Relaxed structures from a DFT study of Mn on Al's site in GaAl3P4 (P-43m)

They can include metastable forms and reference structures, such as a clean host or a free molecule. Learned potentials proposed many of the starting structures, and made any amorphous part.

A periodic cell (Al17Ga6MnP24, charge -1, net moment 5 μB), relaxed in HSE06:
48
Lattice="-5.4726 -5.4726 5.4726 -5.4726 5.4726 5.4726 -5.4726 0 -10.9453" pbc="T T T"
Al -8.213 -0.014 -8.18
P -9.588 -1.387 -6.828
P -6.881 1.322 -6.805
Al -8.209 -2.767 -5.469
Ga -5.508 -0.018 -5.464
Al -8.212 2.706 -5.475
P -9.542 -4.148 -4.139
P -6.857 -1.391 -4.077
P -9.586 1.367 -4.092
P -4.099 1.356 -4.114
Mn -10.948 -2.736 -2.735
Al -5.485 -2.736 -2.711
Al -8.212 0.006 -2.713
Al -2.737 0.003 -2.736
Al -10.947 2.736 -2.736
P -6.863 -4.109 -1.364
P -4.104 -1.365 -1.36
P -12.307 1.367 -1.38
P -6.827 1.389 -1.373
P -9.578 4.107 -1.368
P -9.536 -1.33 -1.329
Al -8.212 -2.712 0.006
Ga -16.385 -0.017 -0.01
Ga -10.927 0.004 0
Ga -5.475 0.008 0.007
Al -8.215 2.738 -0.004
P -12.306 -1.386 1.356
P -6.836 -1.366 1.39
P -1.369 -1.365 1.369
P -9.583 1.393 1.389
P -4.086 1.364 1.366
P -6.845 4.109 1.359
Al -10.936 -2.737 2.715
Al -13.682 -0.013 2.707
Al -8.21 0.015 2.736
Al -5.464 2.737 2.711
Al -5.485 -2.738 2.757
P -6.849 -4.115 4.115
P -9.584 -1.366 4.083
P -6.839 1.394 4.084
P -4.091 4.081 4.077
Al -8.209 -2.712 5.467
Ga -10.945 0.008 5.464
Ga -5.493 0.005 5.47
Al -8.205 2.739 5.478
P -6.883 -1.329 6.8
P -9.593 1.388 6.846
Al -8.208 0.005 8.185

A periodic cell (Al17Ga6MnP24, charge +4), relaxed in HSE06 with forces of up to 0.19 eV/Å left:
48
Lattice="-5.4726 -5.4726 5.4726 -5.4726 5.4726 5.4726 -5.4726 0 -10.9453" pbc="T T T"
P -6.691 1.508 -6.95
Al -8.191 -2.665 -5.497
Ga -10.875 0.016 -5.502
Al -8.223 2.796 -5.453
Ga -5.372 -0.056 -5.423
P -6.829 -1.364 -4.102
P -9.554 1.367 -4.116
P -12.318 4.079 -4.095
P -9.727 -3.959 -3.977
P -12.19 -1.446 -3.979
Al -8.187 0.007 -2.776
Mn -10.946 -2.718 -2.731
Al -13.711 0.005 -2.697
Al -2.738 -0.015 -2.735
Al -10.946 2.719 -2.746
Al -5.497 2.735 -2.688
P -9.699 -1.439 -1.475
P -6.829 -4.074 -1.392
P -4.09 -1.373 -1.374
P -6.854 1.338 -1.351
P -12.34 1.378 -1.355
P -9.58 4.081 -1.379
Al -8.2 -2.77 -0.011
Ga -11.011 0.011 0.016
Ga -5.463 -0.023 -0.009
Ga -0.112 -0.045 -0.049
Al -8.193 2.71 0.013
P -6.853 -1.371 1.33
P -9.555 1.326 1.34
P -9.595 -4.054 1.383
P -12.329 -1.353 1.392
P -4.105 1.401 1.402
P -6.85 4.103 1.38
Al -5.452 -2.727 2.681
Al -8.21 -0.043 2.731
Al -2.738 -0.014 2.67
Al -10.897 2.718 2.714
Al -13.672 -0.01 2.805
Al -5.521 2.71 2.769
P -6.833 -4.041 4.089
P -9.57 -1.366 4.126
P -4.088 -1.351 4.079
P -6.876 1.32 4.126
P -4.124 4.121 4.117
Al -8.238 -2.767 5.466
Ga -10.961 -0.023 5.469
Al -8.223 2.715 5.466
P -9.571 1.336 6.827

A periodic cell (Al17Ga6MnP24, charge -2, net moment 4 μB), relaxed in HSE06:
48
Lattice="-5.4726 -5.4726 5.4726 -5.4726 5.4726 5.4726 -5.4726 0 -10.9453" pbc="T T T"
P -6.837 -1.358 -9.573
Al -8.218 -0.004 -8.187
P -9.58 -1.383 -6.825
P -6.882 1.325 -6.807
Al -8.207 -2.78 -5.469
Ga -5.504 -0.007 -5.463
Al -8.216 2.694 -5.476
P -9.544 -4.142 -4.132
P -6.859 -1.388 -4.082
P -9.586 1.363 -4.091
P -4.093 1.359 -4.109
Mn -10.953 -2.733 -2.733
Al -5.491 -2.731 -2.716
Al -8.202 0.013 -2.709
Al -2.739 -0.015 -2.736
Al -10.947 2.725 -2.737
P -6.857 -4.112 -1.36
P -4.102 -1.372 -1.358
P -12.306 1.364 -1.379
P -6.821 1.391 -1.366
P -9.582 4.112 -1.374
P -9.531 -1.33 -1.334
Al -8.214 -2.708 0.001
Ga -16.385 -0.003 -0.011
Ga -10.921 0.008 0.002
Ga -5.478 -0.016 0.008
Al -8.222 2.746 -0.012
P -12.312 -1.382 1.35
P -6.836 -1.374 1.396
P -9.577 1.393 1.393
P -4.092 1.362 1.357
P -6.848 4.1 1.362
Al -10.944 -2.73 2.709
Al -13.676 -0.005 2.711
Al -8.212 -0.002 2.738
Al -5.458 2.74 2.717
Al -5.476 -2.733 2.764
P -6.855 -4.115 4.109
P -9.589 -1.373 4.083
P -6.846 1.395 4.08
Al -8.204 -2.709 5.471
Ga -10.946 -0.015 5.466
Ga -5.496 0.012 5.465
Al -8.198 2.746 5.487
P -6.884 -1.326 6.8
P -9.598 1.389 6.839
Al -8.213 0.015 8.18
P -9.56 -1.386 9.551

A periodic cell (Al17Ga6MnP24, charge +4, net moment 2 μB), relaxed in HSE06:
48
Lattice="-5.4726 -5.4726 5.4726 -5.4726 5.4726 5.4726 -5.4726 0 -10.9453" pbc="T T T"
P -6.86 1.349 -6.822
Al -8.199 -2.702 -5.483
Ga -10.88 0.008 -5.493
Ga -5.406 -0.014 -5.461
Al -8.217 2.779 -5.463
P -9.581 -4.112 -4.119
P -6.834 -1.35 -4.115
P -9.564 1.391 -4.113
Al -8.197 0.012 -2.785
Mn -10.949 -2.738 -2.723
Al -13.681 0.001 -2.688
Al -2.743 0.005 -2.735
Al -10.949 2.724 -2.74
Al -5.482 2.739 -2.729
P -9.567 -1.352 -1.353
P -4.117 -1.378 -1.361
P -12.324 1.388 -1.359
P -6.854 1.361 -1.362
P -9.579 4.094 -1.372
Al -8.198 -2.777 0.011
Ga -10.991 0.015 0.01
Ga -5.478 -0.011 -0.012
Ga -0.074 -0.014 -0.018
Al -8.204 2.729 -0.018
P -9.588 -4.087 1.39
P -6.85 -1.374 1.359
P -12.326 -1.344 1.383
P -9.571 1.354 1.367
P -4.132 1.376 1.367
P -6.86 4.098 1.392
Al -5.468 -2.738 2.717
Al -8.194 -0.017 2.725
Al -2.744 -0.004 2.675
Al -10.932 2.729 2.72
Al -5.472 2.73 2.747
Al -13.683 -0.002 2.78
P -6.848 -4.09 4.088
P -9.574 -1.374 4.122
P -4.09 -1.355 4.089
P -12.304 1.368 4.114
P -6.857 1.35 4.122
Al -8.213 -2.777 5.467
Ga -10.926 -0.007 5.455
Al -8.213 2.722 5.465
P -6.838 -1.355 6.829
P -6.85 4.086 6.844
P -9.572 1.345 6.859
P -9.594 -1.349 9.591

A periodic cell (Al17Ga6MnP24, charge +2, net moment 2 μB), relaxed in DD-RSH-CAM:
48
Lattice="-5.4726 -5.4726 5.4726 -5.4726 5.4726 5.4726 -5.4726 0 -10.9453" pbc="T T T"
P -6.925 1.292 -6.765
Al -8.19 -2.696 -5.499
Ga -10.914 0.026 -5.496
Ga -5.408 -0.019 -5.449
Al -8.231 2.777 -5.442
P -9.508 -4.172 -4.169
P -6.844 -1.372 -4.103
P -9.575 1.375 -4.099
Al -8.175 0.032 -2.771
Mn -10.953 -2.733 -2.729
Al -2.739 -0.013 -2.735
Al -10.947 2.738 -2.737
Al -5.467 2.727 -2.723
P -4.095 -1.38 -1.373
P -12.319 1.379 -1.371
P -6.845 1.374 -1.361
P -9.571 4.083 -1.375
P -9.494 -1.309 -1.301
Al -8.171 -2.778 0.027
Ga -10.979 0.027 0.024
Ga -5.468 -0.01 -0.013
Ga -0.063 -0.018 -0.027
Al -8.206 2.733 0.003
P -9.566 -4.093 1.387
P -12.307 -1.371 1.386
P -6.836 -1.363 1.37
P -9.56 1.37 1.377
P -4.123 1.379 1.378
P -6.852 4.097 1.376
Al -5.477 -2.744 2.723
Al -8.207 -0.013 2.733
Al -2.761 -0.017 2.685
Al -10.931 2.737 2.736
Al -5.495 2.737 2.735
Al -13.66 -0.016 2.786
P -6.852 -4.093 4.084
P -9.58 -1.361 4.095
P -4.112 -1.37 4.093
P -12.296 1.377 4.095
P -6.861 1.368 4.098
P -4.105 4.098 4.1
Al -8.248 -2.778 5.442
Ga -10.952 -0.014 5.48
Al -8.213 2.731 5.473
P -6.931 -1.309 6.773
P -9.58 1.373 6.832
P -6.847 4.086 6.846
Al -8.244 0.035 8.243

A periodic cell (Al17Ga6MnP24, charge +1, net moment 3 μB), relaxed in DD-RSH-CAM:
48
Lattice="-5.4726 -5.4726 5.4726 -5.4726 5.4726 5.4726 -5.4726 0 -10.9453" pbc="T T T"
P -6.857 -1.36 -9.549
P -6.956 1.349 -6.798
Al -8.163 -2.725 -5.496
Ga -10.93 -0.008 -5.46
Ga -5.427 0.018 -5.492
Al -8.259 2.756 -5.449
P -9.469 -4.119 -4.138
P -6.814 -1.363 -4.124
P -9.587 1.37 -4.084
Al -8.16 0.024 -2.779
Mn -10.948 -2.761 -2.741
Al -2.732 -0.014 -2.735
Al -10.947 2.745 -2.737
P -4.093 -1.379 -1.371
P -12.305 1.373 -1.39
P -6.835 1.382 -1.386
P -9.561 4.11 -1.399
P -9.469 -1.33 -1.34
Al -8.159 -2.775 0.007
Ga -10.967 -0.006 -0.012
Ga -5.488 -0.014 -0.011
Ga -0.04 0.021 0.018
Al -8.208 2.739 -0.018
P -9.55 -4.097 1.369
P -12.304 -1.393 1.361
P -6.852 -1.372 1.379
P -9.562 1.366 1.354
P -4.142 1.36 1.377
P -6.85 4.092 1.37
Al -10.927 -2.743 2.725
Al -5.493 -2.739 2.745
Al -13.634 -0.01 2.736
Al -8.215 -0.005 2.736
Al -2.787 -0.01 2.729
Al -10.927 2.736 2.728
Al -5.497 2.734 2.749
P -6.866 -4.09 4.107
P -9.572 -1.377 4.095
P -4.115 -1.392 4.116
P -12.283 1.359 4.094
P -6.862 1.359 4.12
P -4.134 4.111 4.119
Al -8.261 -2.771 5.469
Ga -10.932 -0.011 5.481
Al -8.211 2.741 5.49
P -6.957 -1.331 6.823
P -9.587 1.386 6.858
Al -8.261 0.03 8.245

A periodic cell (Al17Ga6MnP24, net moment 4 μB), relaxed in DD-RSH-CAM:
48
Lattice="-5.4726 -5.4726 5.4726 -5.4726 5.4726 5.4726 -5.4726 0 -10.9453" pbc="T T T"
P -6.837 -1.355 -9.57
P -9.553 -1.377 -6.842
P -6.932 1.358 -6.764
Al -8.158 -2.744 -5.505
Ga -5.462 0.015 -5.462
Al -8.264 2.742 -5.437
P -9.495 -4.114 -4.176
P -6.829 -1.381 -4.096
P -9.6 1.353 -4.077
Mn -10.944 -2.739 -2.738
Al -8.209 -0.02 -2.737
Al -2.736 -0.013 -2.736
Al -10.949 2.743 -2.735
Al -5.492 2.733 -2.749
P -6.839 -4.093 -1.359
P -4.099 -1.373 -1.359
P -12.294 1.351 -1.396
P -6.852 1.365 -1.382
P -9.577 4.119 -1.384
P -9.502 -1.365 -1.288
Al -8.174 -2.74 0.046
Ga -10.941 -0.013 0.01
Ga -5.486 -0.006 0.005
Al -8.212 2.744 -0.018
P -9.566 -4.099 1.391
P -12.335 -1.376 1.373
P -6.833 -1.371 1.407
P -9.568 1.385 1.368
P -4.111 1.375 1.358
P -6.847 4.1 1.361
Al -5.459 -2.733 2.749
Al -13.671 0.022 2.736
Al -8.213 0.011 2.738
Al -2.746 0.016 2.725
Al -10.934 2.735 2.75
Al -5.486 2.731 2.724
P -6.853 -4.098 4.083
P -9.59 -1.377 4.066
P -6.849 1.379 4.108
P -4.121 4.089 4.093
Al -8.248 -2.744 5.427
Ga -5.474 -5.454 5.458
Ga -10.936 -0.003 5.465
Ga -5.475 -0.021 5.467
Al -8.208 2.741 5.49
P -6.933 -1.366 6.771
P -9.575 1.371 6.855
Al -8.22 -0.013 8.208

A periodic cell (Al17Ga6MnP24, charge -1, net moment 5 μB), relaxed in DD-RSH-CAM:
48
Lattice="-5.4726 -5.4726 5.4726 -5.4726 5.4726 5.4726 -5.4726 0 -10.9453" pbc="T T T"
Al -8.223 -0.023 -8.181
P -9.589 -1.394 -6.826
P -6.909 1.303 -6.787
Al -8.199 -2.769 -5.477
Ga -5.508 -0.024 -5.458
Al -8.222 2.704 -5.467
P -9.515 -4.167 -4.156
P -6.86 -1.396 -4.071
P -9.588 1.366 -4.084
P -4.094 1.357 -4.113
Mn -10.949 -2.735 -2.735
Al -5.486 -2.736 -2.708
Al -8.2 0.015 -2.71
Al -2.737 0.001 -2.736
Al -10.947 2.739 -2.736
P -6.865 -4.108 -1.365
P -4.101 -1.367 -1.363
P -12.305 1.366 -1.389
P -6.823 1.398 -1.371
P -9.574 4.105 -1.369
P -9.508 -1.312 -1.31
Al -8.201 -2.711 0.016
Ga -16.385 -0.023 -0.016
Ga -10.924 0.01 0.006
Ga -5.474 0.007 0.007
Al -8.215 2.739 -0.003
P -12.305 -1.393 1.354
P -6.833 -1.365 1.398
P -1.373 -1.367 1.37
P -9.579 1.4 1.395
P -4.083 1.365 1.366
P -6.847 4.106 1.362
Al -10.933 -2.739 2.711
Al -13.671 -0.022 2.708
Al -8.21 0.018 2.736
Al -5.463 2.737 2.708
Al -5.487 -2.74 2.761
P -6.854 -4.115 4.113
P -9.587 -1.364 4.075
P -6.843 1.401 4.078
P -4.087 4.076 4.071
Al -8.22 -2.711 5.457
Ga -10.946 0.007 5.464
Ga -5.496 0.012 5.464
Al -8.206 2.74 5.476
P -6.911 -1.312 6.781
P -9.597 1.397 6.844
Al -8.219 0.014 8.183

A periodic cell (Al17Ga6MnP24, charge +4), relaxed in DD-RSH-CAM:
48
Lattice="-5.4726 -5.4726 5.4726 -5.4726 5.4726 5.4726 -5.4726 0 -10.9453" pbc="T T T"
P -6.774 1.463 -6.922
Al -8.21 -2.701 -5.477
Ga -10.886 -0.009 -5.48
Ga -5.39 -0.017 -5.463
Al -8.212 2.771 -5.471
P -6.834 -1.341 -4.112
P -9.564 1.395 -4.118
P -9.661 -3.988 -4.007
P -12.207 -1.451 -4.001
Al -8.217 0.002 -2.782
Mn -10.952 -2.758 -2.716
Al -13.667 -0.011 -2.698
Al -2.739 0.003 -2.733
Al -10.948 2.74 -2.742
Al -5.489 2.731 -2.697
P -9.675 -1.439 -1.47
P -6.823 -4.088 -1.37
P -4.084 -1.372 -1.37
P -12.333 1.401 -1.362
P -6.874 1.354 -1.368
P -9.571 4.084 -1.375
Al -8.226 -2.766 -0.027
Ga -11.007 -0.002 0.005
Ga -5.486 -0.022 -0.014
Ga -0.084 -0.008 -0.019
Al -8.212 2.716 0.009
P -6.866 -1.386 1.335
P -9.584 -4.061 1.387
P -12.342 -1.338 1.395
P -9.566 1.336 1.351
P -4.119 1.387 1.374
P -6.861 4.105 1.379
Al -5.461 -2.747 2.689
Al -8.208 -0.039 2.737
Al -2.734 -0.005 2.668
Al -10.916 2.721 2.729
Al -13.695 0.012 2.802
Al -5.503 2.713 2.755
P -6.841 -4.058 4.084
P -9.552 -1.383 4.131
P -4.084 -1.346 4.078
P -6.857 1.334 4.118
Al -8.198 -2.769 5.494
Ga -10.939 -0.027 5.483
Al -8.204 2.721 5.471
P -9.539 1.348 6.841
P -6.844 4.09 6.842
P -9.588 -1.333 9.585

A periodic cell (Al17Ga6MnP24, charge +4, net moment 2 μB), relaxed in DD-RSH-CAM:
48
Lattice="-5.4726 -5.4726 5.4726 -5.4726 5.4726 5.4726 -5.4726 0 -10.9453" pbc="T T T"
P -6.926 1.303 -6.765
Al -8.18 -2.702 -5.49
Ga -10.89 0.017 -5.503
Ga -5.413 -0.028 -5.451
Al -8.242 2.77 -5.449
P -9.515 -4.145 -4.168
P -6.828 -1.359 -4.086
P -9.576 1.388 -4.09
Al -8.18 0.023 -2.773
Mn -10.962 -2.721 -2.723
Al -13.708 0.016 -2.697
Al -2.728 -0.014 -2.74
Al -10.947 2.735 -2.734
Al -5.475 2.723 -2.748
P -6.833 -4.101 -1.352
P -4.076 -1.374 -1.378
P -12.319 1.388 -1.376
P -6.83 1.384 -1.36
P -9.569 4.095 -1.369
P -9.491 -1.293 -1.29
Al -8.173 -2.77 0.036
Ga -10.989 0.016 0.023
Ga -5.479 -0.039 -0.024
Ga -0.061 -0.018 -0.017
Al -8.211 2.713 -0.005
P -9.567 -4.089 1.38
P -6.83 -1.356 1.38
P -12.324 -1.349 1.381
P -9.559 1.374 1.383
P -4.119 1.374 1.354
P -6.86 4.093 1.367
Al -5.472 -2.753 2.737
Al -8.212 -0.033 2.74
Al -2.753 -0.02 2.68
Al -5.476 2.715 2.726
Al -13.676 -0.01 2.78
Al -10.947 2.71 2.753
P -6.853 -4.085 4.086
P -9.595 -1.365 4.097
P -4.097 -1.358 4.088
P -6.867 1.373 4.09
Al -8.241 -2.771 5.437
Ga -10.942 -0.031 5.485
Al -8.212 2.712 5.475
P -6.924 -1.287 6.755
P -9.579 1.377 6.84
P -6.852 4.09 6.842
P -9.595 -1.356 9.568

A periodic cell (Al17Ga6MnP24, charge -2, net moment 4 μB), relaxed in DD-RSH-CAM:
48
Lattice="-5.4726 -5.4726 5.4726 -5.4726 5.4726 5.4726 -5.4726 0 -10.9453" pbc="T T T"
P -6.843 -1.368 -9.568
Al -8.223 -0.01 -8.188
P -9.58 -1.393 -6.834
P -6.905 1.309 -6.791
Al -8.202 -2.771 -5.467
Ga -5.495 -0.011 -5.463
Al -8.22 2.7 -5.478
P -9.518 -4.16 -4.149
P -6.85 -1.388 -4.075
P -9.581 1.378 -4.086
P -4.095 1.362 -4.1
Mn -10.95 -2.73 -2.734
Al -5.484 -2.736 -2.72
Al -8.202 0.015 -2.713
Al -2.74 -0.016 -2.735
Al -10.949 2.724 -2.736
P -6.852 -4.108 -1.365
P -4.104 -1.377 -1.365
P -12.315 1.377 -1.384
P -6.829 1.391 -1.373
P -9.575 4.104 -1.38
P -9.506 -1.312 -1.308
Al -8.206 -2.713 0.01
Ga -16.395 -0.006 -0.011
Ga -10.933 0.012 0.004
Ga -5.479 -0.016 0.005
Al -8.218 2.75 -0.012
P -12.312 -1.393 1.358
P -6.841 -1.372 1.4
P -9.574 1.393 1.385
P -4.095 1.364 1.366
P -6.849 4.099 1.369
Al -10.944 -2.73 2.716
Al -13.668 -0.01 2.714
Al -8.211 0.003 2.738
Al -5.463 2.739 2.72
Al -5.478 -2.732 2.757
P -6.854 -4.11 4.1
P -9.583 -1.374 4.077
P -6.845 1.395 4.086
P -4.096 4.086 4.074
Al -8.214 -2.715 5.465
Ga -10.944 -0.017 5.467
Ga -5.485 0.015 5.465
Al -8.202 2.747 5.485
P -6.911 -1.31 6.777
P -9.593 1.391 6.844
Al -8.217 0.017 8.182

A periodic cell (Al17Ga6MnP24, charge +4, net moment 4 μB), relaxed in DD-RSH-CAM:
48
Lattice="-5.4726 -5.4726 5.4726 -5.4726 5.4726 5.4726 -5.4726 0 -10.9453" pbc="T T T"
P -6.923 1.295 -6.77
Al -8.186 -2.706 -5.496
Ga -10.889 0.015 -5.498
Ga -5.41 -0.023 -5.454
Al -8.229 2.774 -5.451
P -9.514 -4.169 -4.173
P -6.838 -1.367 -4.103
P -9.57 1.39 -4.1
Al -8.181 0.021 -2.784
Mn -10.948 -2.731 -2.727
Al -13.698 0.017 -2.694
Al -2.744 -0.002 -2.737
Al -10.949 2.727 -2.739
Al -5.476 2.732 -2.737
P -6.839 -4.102 -1.358
P -4.114 -1.378 -1.361
P -12.316 1.387 -1.372
P -6.846 1.373 -1.362
P -9.576 4.09 -1.375
P -9.492 -1.297 -1.294
Al -8.184 -2.776 0.03
Ga -10.982 0.022 0.014
Ga -5.478 -0.014 -0.008
Ga -0.07 -0.023 -0.024
Al -8.204 2.73 -0.023
P -9.58 -4.091 1.393
P -12.316 -1.356 1.381
P -6.845 -1.365 1.378
P -9.56 1.375 1.382
P -4.126 1.38 1.368
P -6.866 4.092 1.394
Al -5.477 -2.74 2.728
Al -8.197 -0.011 2.728
Al -2.758 -0.018 2.678
Al -10.932 2.728 2.73
Al -5.466 2.729 2.737
Al -13.668 -0.018 2.778
P -6.855 -4.094 4.085
P -9.582 -1.37 4.102
P -4.097 -1.367 4.09
P -6.864 1.373 4.11
Al -8.229 -2.779 5.448
Ga -10.923 -0.008 5.457
Al -8.212 2.726 5.471
P -6.916 -1.299 6.768
P -6.853 4.085 6.848
P -9.587 1.365 6.853
P -9.586 -1.36 9.58

A periodic cell (Al17Ga6MnP24, charge +2, atomic moments summing to 2.3 μB), relaxed in r2SCAN:
48
Lattice="-5.4726 -5.4726 5.4726 -5.4726 5.4726 5.4726 -5.4726 0 -10.9453" pbc="T T T"
P -6.797 1.406 -6.874
Al -8.216 -2.69 -5.478
Ga -10.902 0.013 -5.489
Ga -5.406 0 -5.466
Al -8.204 2.785 -5.466
P -9.637 -4.059 -4.06
P -12.269 -1.41 -4.07
P -6.837 -1.352 -4.124
P -9.558 1.375 -4.121
P -12.313 4.092 -4.101
Al -8.201 0.005 -2.774
Mn -10.953 -2.729 -2.73
Al -13.691 0.007 -2.699
Al -2.741 -0.009 -2.735
Al -10.944 2.73 -2.738
Al -5.481 2.729 -2.705
P -15.059 -1.353 -1.352
P -9.628 -1.409 -1.401
P -4.101 -1.38 -1.372
P -6.863 1.347 -1.361
P -12.333 1.382 -1.354
P -9.576 4.09 -1.374
Al -8.194 -2.781 0
Ga -10.995 0.014 0.016
Ga -5.471 -0.014 -0.011
Ga -0.068 0.002 -0.013
Al -8.207 2.728 0.007
P -6.848 -1.373 1.347
P -9.578 -4.086 1.385
P -12.321 -1.353 1.395
P -9.568 1.344 1.36
P -4.13 1.374 1.378
P -6.849 4.098 1.376
Al -5.463 -2.742 2.707
Al -8.206 -0.023 2.733
Al -2.733 0.011 2.686
Al -10.932 2.737 2.717
Al -13.686 0.013 2.787
Al -5.494 2.737 2.753
P -6.842 -4.085 4.086
P -9.567 -1.37 4.118
P -4.099 -1.353 4.086
P -6.852 1.343 4.114
P -12.287 1.373 4.098
Al -8.226 -2.78 5.47
Ga -10.948 -0.02 5.481
Al -8.212 2.726 5.469
P -9.561 1.346 6.832

A periodic cell (Al17Ga6MnP24, charge +2, atomic moments summing to 2.4 μB), relaxed in r2SCAN:
48
Lattice="-5.4726 -5.4726 5.4726 -5.4726 5.4726 5.4726 -5.4726 0 -10.9453" pbc="T T T"
P -6.809 1.405 -6.868
P -9.59 4.116 -6.825
Al -8.201 -2.689 -5.487
Ga -10.898 0.017 -5.5
Ga -5.41 -0.003 -5.464
Al -8.22 2.781 -5.458
P -9.62 -4.061 -4.071
P -12.272 -1.396 -4.076
P -6.831 -1.358 -4.117
P -9.571 1.372 -4.11
Al -8.193 0.011 -2.777
Mn -10.95 -2.727 -2.732
Al -13.698 0.01 -2.695
Al -2.736 -0.011 -2.739
Al -10.946 2.745 -2.736
Al -5.481 2.731 -2.714
P -9.62 -1.395 -1.396
P -4.103 -1.371 -1.375
P -6.855 1.349 -1.364
P -12.325 1.378 -1.362
P -9.569 4.09 -1.363
Al -8.195 -2.779 0.006
Ga -10.996 0.018 0.023
Ga -5.476 -0.017 -0.009
Ga -0.068 -0.002 -0.01
Al -8.196 2.725 0.01
P -9.578 -4.092 1.383
P -12.327 -1.356 1.389
P -6.852 -1.372 1.354
P -9.564 1.348 1.361
P -4.125 1.37 1.37
P -6.84 4.1 1.373
Al -5.468 -2.743 2.711
Al -8.21 -0.022 2.737
Al -2.738 0.006 2.685
Al -10.931 2.73 2.725
Al -5.489 2.732 2.748
Al -13.684 0.007 2.788
P -6.843 -4.091 4.09
P -9.569 -1.375 4.117
P -4.096 -1.36 4.086
P -6.854 1.348 4.112
P -12.296 1.371 4.102
Al -8.224 -2.778 5.468
Ga -10.943 -0.016 5.478
Al -8.223 2.724 5.462
P -9.564 1.348 6.837
P -6.853 4.089 6.837
